According to r2SCAN, substitutional C on the N site (C_N) in Co₄N (tetracobalt nitride) (Pm3̄m) (on 1 of 8 sublattice sites) has a unit-cell parameter a of 3.706 Å, an average bond length at the dopant site (6 nearest neighbors) of 1.850 Å and a per-atom volume change ΔV/V_0 of 0.180 %.